Calculated properties

Q: What does DD-r2SCAN give for interstitial F next to interstitial F in wurtzite GaN (space group P63mc) (in its lowest form at each charge) (remark: not checked against measurements)?
A: The ε(2−/1−) − Ev is 2.44 eV, the rate of change with pressure of ET − EV for the (-1/-2) level is 8 meV/GPa and the pressure coefficient of EC − ε(-1/-2) is 30 meV/GPa.

Q: What does dielectric-dependent range-separated hybrid r2SCAN give for Ti substituting for Mo adjacent to V_S in free-standing monolayer 2H-MoS2 (remark: such values missed their lab check)?
A: The ε(2−/1−) − Ev is 2.31 eV, the Ec − ε(2−/1−) is 0.44 eV and the Fermi-level position of the -1/-2 charge-state transition, with the vacuum level as zero is -4.35 eV.

Task: estimate the dielectric-dependent range-separated hybrid r2SCAN result for Ti adatom on freestanding monolayer 1T-ZrSe2 (remark: such values missed their lab check).
Answer: ε(1+/2+) − Ev 0.72 eV, Ec − ε(1+/2+) 1.10 eV, Fermi-level position of the +2/+1 charge-state transition, with the vacuum level as zero -5.78 eV, ε(0/1+) − Ev 1.22 eV, Ec − ε(0/1+) 0.60 eV and Fermi-level position of the +1/0 charge-state transition, with the vacuum level as zero -5.28 eV

Task: estimate the DD-PBE0 on r2SCAN geometries result for interstitially incorporated Ge in amorphous Al2O3 (ensemble mean over amorphous models, lowest-energy site in each) (remark: not checked against measurements; a learned potential made the glass).
Answer: ε(2+/4+) − Ev 3.07 eV and ε(0/2+) − Ev 4.87 eV

Q: What does HSE06 give for interstitial Cr in MgO (space group Fm-3m, No. 225) (remark: a lower state may be missing; less sure for a partly filled d or f shell; the host's gap may be too narrow; this method missed its lab check)?
A: The ε(1+/2+) − Ev is 3.83 eV, the Ec − ε(1+/2+) is 2.71 eV, the ε(0/1+) − Ev is 5.73 eV and the Ec − ε(0/1+) is 0.81 eV.

Q: What does HSE06 give for a Sb atom occupying a Cu lattice site in Cu2O (space group Pn-3m, No. 224) (remark: spin-orbit coupling matters here, and is left out; a charge may not be stable)?
A: The ε(1+/2+) − Ev is 0.07 eV, the Ec − ε(1+/2+) is 1.97 eV, the ε(2−/1−) − Ev is 2.01 eV and the Ec − ε(2−/1−) is 0.02 eV.

Task: estimate the r2SCAN with HSE06 band edges result for substitutional Mg in diamond-cubic Ge (remark: an unsure finite-size correction; spin-orbit coupling matters here, and is left out; a charge may not be stable; this method missed its lab check).
Answer: ε(2−/1−) − Ev 0.31 eV and Ec − ε(2−/1−) 0.45 eV
Measurements on Ge (Fd-3m) find a defect level above the valence band of 35.85 meV (for Mg, neutral double acceptor, optical absorption and/or photoconductivity).

Q: What does HSE06 give for interstitial Ir in 4H-CSi (space group P6_3mc, No. 186) (net spin moment: 0 μB for charge +3, 1 μB for charge +2) (remark: one charge is never the lowest (negative U))?
A: The ε(2+/3+) − Ev is 1.29 eV and the Ec − ε(2+/3+) is 1.85 eV.

Q: What does G0W0 from r2SCAN + r2SCAN relaxation energies give for a C atom occupying a Zr lattice site in t-O2Zr (remark: the host's gap may be too narrow; the carriers probably lie mostly on the host's atoms; not converged with the cell's size; not checked against measurements)?
A: The ε(2+/4+) − Ev is 1.42 eV.

Task: estimate the HSE06 result for a Zr atom occupying an Al lattice site in Al7N8Sc (space group Cm, No. 8) (ordered compound, not a random alloy, Wyckoff site 2a, 4 × N at d_avg = 1.91 Å) (remark: less sure for a partly filled d or f shell; the host's gap may be too narrow; this method missed its lab check).
Answer: ε(0/1+) − Ev 4.29 eV, Ec − ε(0/1+) 1.08 eV, ε(1−/0) − Ev 4.74 eV and Ec − ε(1−/0) 0.63 eV

Q: What does r2SCAN give for a complex of a N atom occupying an As lattice site and an As vacancy defect in zinc-blende AsGa (space group F-43m, No. 216) (lowest-energy structure taken separately for each charge) (remark: one charge would lose its carrier to a band)?
A: The ε(1+/3+) − Ev is -0.17 eV, the rate of change with pressure of ET − EV for the (+3/+1) level is -99 meV/GPa and the pressure coefficient of EC − ε(+3/+1) is 209 meV/GPa.

Task: estimate the dielectric-dependent range-separated hybrid r2SCAN result for W substituting for Zr in free-standing monolayer 1T-ZrS2 (remark: such values missed their lab check).
Answer: ε(1+/2+) − Ev 0.88 eV, Ec − ε(1+/2+) 1.98 eV, Fermi-level position of the +2/+1 charge-state transition, with the vacuum level as zero -6.63 eV, ε(0/1+) − Ev 1.31 eV, Ec − ε(0/1+) 1.54 eV and Fermi-level position of the +1/0 charge-state transition, with the vacuum level as zero -6.19 eV

Q: What does HSE06 give for a Sc atom occupying a Ge lattice site in zinc-blende GeSi (remark: less sure for a partly filled d or f shell; not checked against measurements)?
A: The ε(1−/0) − Ev is 0.35 eV and the Ec − ε(1−/0) is 0.75 eV.

Task: estimate the HISS result for a complex of interstitial F and interstitial H in baddeleyite-type HfO2 (net spin moment: 1 μB for charge -1, 0 μB for charge -2, metastable defect configuration for charge -2) (remark: one charge is never the lowest (negative U); the pair isn't bound at some charges; one charge would lose its carrier to a band; this method missed its lab check).
Answer: ε(2−/1−) − Ev 6.60 eV and Ec − ε(2−/1−) -0.02 eV

Task: estimate the rev-vdW-DF2 result for Cl-for-S substitution in a freestanding 2H-phase WS2 monolayer (remark: such values missed their lab check).
Answer: ε(0/1+) − Ev 1.22 eV, Ec − ε(0/1+) 0.64 eV, Fermi-level position of the +1/0 charge-state transition, with the vacuum level as zero -4.71 eV, ε(1−/0) − Ev 1.89 eV, Ec − ε(1−/0) -0.03 eV and Fermi-level position of the 0/-1 charge-state transition, with the vacuum level as zero -4.04 eV

Task: estimate the DD-r2SCAN result for a complex of antisite Si on the N sublattice and a N vacancy defect in beta-N4Si3 (N sites: CN = 3 to Si, d_avg = 1.73 Å, and CN = 3 to Si, d_avg = 1.74 Å, M = 0 μB (q = +2), 1 μB (q = +1), metastable at q = +1).
Answer: ε(1+/2+) − Ev 3.33 eV and Ec − ε(1+/2+) 3.62 eV